First-principles data

When orthorhombic Ru5Si3 (space group Pbam, #55) is calculated with DFT-PBEsol, the net magnetization is 0.00 μB/atom.
We ran DD-r2SCANH with spin-orbit coupling on MgHg2CdS4 (space group I-42m) and found that its difference between the lowest direct and fundamental band gaps (E_dir − E_g) in DD-r2SCANH is 0.00 eV.
We ran DFT (r2SCAN) on orthorhombic Sc7As2Te2 (space group Imm2, #44) and found that its Wulff shape elongation is 1.12, its particle flatness (Wulff model) is 1.136, its largest {hkl} Wulff area fraction is 21 %, its Wulff-averaged surface energy is 0.98 J/m2, its 5 nm particle formation energy is -0.895 eV atom⁻¹ and its ECS sphericity is 0.95.
When orthorhombic DyWB4 (space group Pbam, #55) is calculated with a learned potential, on slabs that it relaxed and DFT didn't, the mean surface energy γ of the equilibrium morphology (slabs relaxed by ML force field, not by DFT) is 2.88 J/m2, the relative area of the predominant {hkl} family on the equilibrium crystal shape (ECS), from MLIP-optimized slabs without DFT reoptimization is 33 %, the flatness of the equilibrium crystal shape from slabs relaxed with a machine-learning potential rather than DFT is 1.03, the elongation of the Wulff construction from slabs optimized with a machine learning interatomic potential but not with DFT is 1.031 and the Wulff shape sphericity (MLIP-relaxed slabs, no DFT relaxation) is 0.95.
We ran r2SCAN+rVV10 on monoclinic LiScBr4 (space group P2/c, #13) and found that its net magnetization is 0.00 μB/atom.
We ran DFT (r2SCAN) on hexagonal YFe2 (space group P6_3/mmc, #194) and found that its average formation energy E_f for a vacancy set is 1.61 eV.
When Rh on Ti's site in BaSr3Ti4O12 (space group I4mm) is calculated with the study of a defect (r2SCAN, against HSE06's band edges), the energy of formation of the defect with the Fermi energy at the gap centre, in the growth limit that favours it is -0.06 eV.
When trigonal Fe7Co2 (space group P-3m1, #164) is calculated with DFT (r2SCAN), the Wulff shape elongation is 1.02, the particle flatness (Wulff model) is 1, the Wulff-averaged surface energy is 2.69 J/m2, the 5 nm particle formation energy is 0.130 eV atom⁻¹ and the ECS sphericity is 0.97.
When orthorhombic Li2CdSiS4 (space group Pmn2_1, #31) is calculated with G₀W₀@r2SCAN (with r2SCAN's spin-orbit coupling added), the minimum vertical band gap from one-shot GW with spin-orbit coupling is 4.62 eV and the smallest vertical gap minus band gap by single-shot GW including spin-orbit effects is 0.05 eV.
When the (211) surface of Zr3Ga2 (space group P4/mbm) is calculated with RPBE, the ΔE_O (RPBE) is -3.141 eV.
We ran hybrid DFT (HSE06) on Ba2CaTeO6 (space group Fm-3m) and found that its calculated E_g^dir is 5.22 eV and its calculated SOC-corrected band gap is 5.22 eV.
We ran the study of adsorption in BEEF-vdW (on RPBE's structures) on the alpha-NiAs2(001) surface and found that its Bayesian error estimate σ for the adsorption energy of hydrogen (BEEF-vdW) is 0.21 eV, its Bayesian error estimate σ for the adsorption energy of sulfur (BEEF-vdW) is 0.35 eV and its BEEF-vdW ensemble uncertainty in the adsorption energy difference between H and S is 0.15 eV.
When the orthorhombic Ba5Pd6(010) surface (space group Cmmm, #65) is calculated with DFT (r2SCAN), the γ_surf is 0.33 J/m2.
We ran hybrid DFT (HSE06) on Sc2TeS (space group R3m) and found that its calculated E_g is 0.00 eV.
When the tetragonal Hf3Ge2(301) surface (space group P4/mbm, #127) is calculated with DFT (r2SCAN), the γ_surf is 2.07 J/m2.
We ran DFT (r2SCAN) on monoclinic Y2Fe2Ga2C (space group C2/m, #12) and found that its E_form is -0.46 eV atom⁻¹.